DFT results

r2SCAN+rVV10 run on ordered BiBr0.5Cl3.5 in P1, triclinic finished: net moment = 0.00 μB per atom
r2SCAN+U+rVV10, averaged at 300 K run on cubic TlMnCl3 finished: mean hole mass = 2.79 mₑ
DFT (r2SCAN) run on LiReO3 in R3c finished: net moment = 0.00 μB per atom
DFT (PBE) run on TiTaC in Cmmm, orthorhombic finished: volume = 13.6 Å³ per atom
r2SCAN+rVV10 run on SrPbI4 in Pmc21, orthorhombic finished: density = 5.39 g/cm³, energy above competing phases = 13 meV/atom, cohesive energy = 3.13 eV/atom
DFT (r2SCAN) run on NaTaSeS in P3m1, trigonal finished: energy of formation = -1.20 eV per atom
hybrid DFT (HSE06) run on RbSO4F in P-1 finished: calculated band gap = 5.20 eV
DFT (r2SCAN) run on LuCuO2 in P63/mmc, temperature: 300 finished: lattice thermal conductivity in its best direction at 300 K by the Boltzmann equation in r2SCAN = 21.15 W/(m K), lattice thermal conductivity in its worst direction at 300 K by the Boltzmann equation in r2SCAN = 19.88 W/(m K), ratio of the best direction's lattice thermal conductivity to the worst's at 300 K by the Boltzmann equation in r2SCAN = 1.06, mean lattice thermal conductivity with one isotope of each element at 300 K by the Boltzmann equation in r2SCAN = 20.53 W/(m K), mean width of the phonons, as a share of their frequency, at 300 K by the Boltzmann equation in r2SCAN = 1.5 %, share of the lattice thermal conductivity that is tunnelling between modes at 300 K by the Boltzmann equation in r2SCAN = 1 %